When O_i in amorphous InGaZnO$_{4}$ generated with a cooling rate of 270 K/ps (charge -2, as an oxide ion, with O bonded to Ga at 1.84 Å, Ga at 1.88 Å, Zn at 2.07 Å, In at 2.31 Å) is calculated with DFT-r2SCAN (remark: a learned potential made the glass), the highest harmonic frequency from a partial Hessian of the defect atoms only is 724 cm-1 and the Bader charge on that O atom is -1.32 e.